Calculated properties

| compound | system | method | remark | attractive interaction energy with a neighbouring W vacancy (negative if repulsive) [eV] | relative activation energy for vacancy hopping vs W (barrier difference less binding) [eV] |
|---|---|---|---|---|---|
| Si on W's site in amorphous WSi2 | mean over sites | RPBE on r2SCAN geometries | not checked against measurements; a learned potential made the glass; some hops differ from the host atom's; only 2 sites gave a value; sites were chosen for an easy hop of the host's atom | 0.15 | -1.06 |